{"compound": "Ge3Cl2Br4", "space_group": "P-3m1, #164", "system": "(0001) plane strained biaxially by +3.6%, remaining dimensions unchanged", "method": "r2SCAN+rVV10", "remark": "doubtful: the result may have an error that comes from the set-up or the analysis", "mean electron effective mass [m_e]": 0.52}
{"compound": "C18H24N2O4", "space_group": "P-1, #2", "method": "LDA", "hole mass (harmonic mean over directions) [m_e]": 1.534}
{"compound": "NiCuAl2", "space_group": "P4/mmm", "system": "+1% biaxial strain in the (001) plane", "method": "optB88-vdW", "density of states within about 0.2 eV of the Fermi level [states/eV per atom]": 0.242, "mean Fermi velocity [10⁵ m/s]": 9.159, "energy relative to the unstrained cell [meV/atom]": 1.233, "mean in-plane stress, positive in tension [GPa]": 1.563}
{"compound": "Ti2S2SeTe", "space_group": "Pm, #6", "method": "rVV10", "volume [Å³/atom]": 22.9}
{"compound": "Ca8Rh", "space_group": "Fm-3m, #225", "method": "PBEsol", "bulk modulus [GPa]": 20}
{"compound": "BaBe2ZnB2O6F2", "space_group": "P-3, #147", "system": "pressure: 8 GPa", "method": "HSE06", "computed band gap [eV]": 7.76}
{"compound": "YAuPb", "space_group": "P63/mmc, #194", "method": "HSE06", "density of states within about 0.2 eV of the Fermi level [states/eV per atom]": 0.368, "shear modulus (Hill average) [GPa]": 33.72, "Young's modulus (Hill average) [GPa]": 87.89, "elastic constant C11 [GPa]": 146.9, "elastic constant C12 [GPa]": 81.29, "elastic constant C13 [GPa]": 43.08}
{"compound": "Ru3Ag2Cu2", "space_group": "I4mm, #107", "method": "vdW-DF3-opt2", "remark": "doubtful: it includes the strain energy of another functional's geometry", "formation energy [eV/atom]": 0.31}
{"compound": "La4AsTe3", "space_group": "R-3m", "method": "PET-OMat-S (machine-learned potential)", "remark": "without LO-TO splitting", "highest zone-center phonon frequency [cm-1]": 164}
{"compound": "Sc2InO", "space_group": "R-3m, #166", "method": "MACE-MPA-0 (machine-learned potential)", "remark": "without LO-TO splitting", "highest zone-center phonon frequency [cm-1]": 318}
{"compound": "WGaBr6", "space_group": "F-43m, #216", "system": "in the WGaCl6 lattice", "method": "r²SCAN", "mean distance to the nearest neighbour [Å]": 2.567, "mean distance from the Br site to its first shell of neighbours [Å]": 2.447}
{"compound": "HgBi2O4", "space_group": "C2/m, #12", "method": "r²SCAN", "computed smallest direct gap [eV]": 2.606}
{"compound": "Cu4In2Al2S6TeSe", "space_group": "P1, #1", "system": "pressure: 0.5 GPa", "method": "r2SCAN0", "computed band gap [eV]": 2.80}
{"compound": "CeYLi4In2", "space_group": "P4/mmm, #123", "method": "MACE-MPA-0 (machine-learned potential)", "volume [Å³/atom]": 20.7}
{"compound": "Ti6CuP2", "space_group": "P-62m, #189", "method": "PET-MAD-S 1.6 (machine-learned potential)", "volume [Å³/atom]": 14.9}
{"compound": "Pb3Zn3S2Se4", "space_group": "Cm, #8", "method": "HSE06", "density [g/cm³]": 5.719, "mean distance to the nearest neighbour [Å]": 2.515, "lattice constant a [Å]": 15.82, "lattice constant b [Å]": 4.110, "lattice constant c [Å]": 10.70, "β of the conventional cell [°]": 90.55}
{"compound": "TiCu2Ga5", "space_group": "I4/mmm, #139", "system": "+1% biaxial strain parallel to (001)", "method": "PET-OMAD-S (machine-learned potential)", "energy relative to the unstrained cell [meV/atom]": 0.971, "mean in-plane stress, positive in tension [GPa]": 1.080}
{"compound": "VBSbO", "space_group": "P4/nmm, #129", "system": "in the VBAsO lattice", "method": "MS2", "density of states within about 0.2 eV of the Fermi level [states/eV per atom]": 0.443, "spin polarisation near the Fermi level [%]": 36.04, "largest spin moment on one atom [μB]": 2.061}
{"compound": "hexagonal iron germanide", "experiment": "FeGe (B20, P213): saturation moment per atom = 0.5 μB (bulk, field-saturated helimagnet)", "method": "LAK", "net magnetic moment [μB/atom]": 1.18}
{"compound": "tantala", "space_group": "C2/m, #12", "system": "sheared by +1.5% between the [001] and [010] axes", "experiment": "unstrained Ta2O5 (phase not stated): band gap = 3.9 eV", "method": "PBEsol", "computed band gap [eV]": 3.14}
{"compound": "Cd3STe2", "space_group": "Imm2, #44", "system": "in the Hg3STe2 lattice", "method": "LDA", "hole mass (harmonic mean over directions) [m_e]": 0.104}
{"compound": "Sn7S2Se2Te3", "space_group": "C2/m, #12", "system": "+3% strain along [100], no Poisson relaxation", "method": "PET-OMAD-S (machine-learned potential)", "energy relative to the unstrained cell [meV/atom]": 6.863, "uniaxial stress, positive in tension [GPa]": 2.391}
{"compound": "Al2CuInO5", "space_group": "P3m1, #156", "method": "revTPSS", "density of states within about 0.2 eV of the Fermi level [states/eV per atom]": 0.432, "spin polarisation near the Fermi level [%]": -63.76, "largest spin moment on one atom [μB]": 0.133}
{"compound": "Mg3Au2Zn", "space_group": "Cmmm", "method": "r²SCAN", "formation energy [eV/atom]": -0.46}
{"compound": "Ge3P4", "space_group": "P-43m, #215", "method": "r²SCAN", "computed band gap [eV]": 0.41}
{"compound": "La2ScInO6", "space_group": "P21/c", "system": "at 9 GPa", "method": "HSE06", "computed smallest direct gap [eV]": 5.654}
{"compound": "NbPt4Se8Te2", "space_group": "P3m1, #156", "method": "rVV10", "remark": "without LO-TO splitting", "highest zone-center phonon frequency [cm-1]": 233}
{"compound": "Na3PuO4", "space_group": "Fmmm, #69", "system": "+3.6% biaxial strain parallel to (001)", "method": "r²SCAN", "net magnetic moment [μB/atom]": 0.38}
{"compound": "HfTi4N5", "space_group": "I4/mmm", "system": "+2.25% uniaxial strain along [110]", "method": "HSE06", "density of states within about 0.2 eV of the Fermi level [states/eV per atom]": 0.341, "energy relative to the unstrained cell [meV/atom]": 7.795, "uniaxial stress, positive in tension [GPa]": 10.69}
{"compound": "GeIn2Te4", "space_group": "I-4m2", "method": "PET-OMAD-S (machine-learned potential)", "remark": "without LO-TO splitting", "highest zone-center phonon frequency [cm-1]": 160}
{"compound": "MnFePtNi5", "space_group": "Amm2", "system": "+1% uniaxial strain along [100]", "method": "HSE06", "computed band gap [eV]": 0.00}
{"compound": "MgFeIr2", "space_group": "Fm-3m, #225", "method": "PET-OMat-S (machine-learned potential)", "bulk modulus [GPa]": 204}